Computed values

[optB88-vdW//rev-vdW-DF2] elementary step Si3H8(ads) → SiH3SiH2SiH2(ads) + H(ads) on NiSi(111) terminated by both Ni and Si, at a 1-dimethylamino-2-propoxide precoverage of 1.9 nm⁻², 1.54 nm² cell, dmap: 1-dimethylamino-2-propoxide (remark: the same calculation in rev-vdW-DF2 missed its lab check on clean surfaces' barriers; the layer rearranges into a lower form than its reference; the layer has a lower arrangement that the search missed; getting through the layer probably has a higher barrier; no saddle, as the path falls straight to the products): E_max(proposed path) − E(separately adsorbed products) = 1.55 eV
[RPBE//rev-vdW-DF2] SiH3CH3* → SiH2CH3* + H* over Si-terminated NbSi2(10-12) in the presence of 7.8 CH3O per nm², A = 1.53 nm² (remark: the surface itself rearranges; an adsorbed state may be short-lived; the layer rearranges into a higher form than its reference, and a lower one may exist; the barrier may be far too high, as the top wasn't joined to the reactant; no saddle, as the path falls straight to the products): E_max(proposed path) − E(separately adsorbed products) = 0.68 eV
[r2SCAN+rVV10//rev-vdW-DF2] dissociation of adsorbed Si3H8 into adsorbed SiH3SiH2 and SiH3 on the Si-terminated (112) surface of tetragonal WSi2 carrying 12.9 O atoms per nm², A = 1.24 nm² (remark: the same calculation in rev-vdW-DF2 missed its lab check on clean surfaces' barriers; the surface itself rearranges; the layer rearranges into a higher form than its reference, and a lower one may exist; may include a further rebuilding of the surface; a lower path may have been missed; no saddle, and the path may rise further): E_max(proposed path) − E(separately adsorbed products) = 2.78 eV, top of the proposed energy profile, with the gas-phase reactant as the zero of energy = 2.17 eV
[rev-vdW-DF2] CoCl2* + H* → CoCl* + HCl* step on the (100) surface of CoSi, Co/Si-terminated and precovered with 15.4 H per nm², A = 1.17 nm² (remark: this method missed its lab check on clean surfaces' barriers; the program warned about an electronic state; no saddle, and the path may rise further): E_max(proposed path) − E(separately adsorbed products) = 0.89 eV
[RPBE//rev-vdW-DF2] the reaction Al(CH3)3* → Al(CH3)2* + CH3* on Al-terminated RuAl(100) precovered with 22.3 Ru per nm², 1.07 nm² cell (remark: the program warned about an electronic state; an adsorbed state may be short-lived; the surface itself rearranges; the layer rearranges into a lower form than its reference; the layer has a lower arrangement that the search missed; the layer is metastable; no saddle was found on the path): E_max(proposed path) − E(separately adsorbed products) = 0.63 eV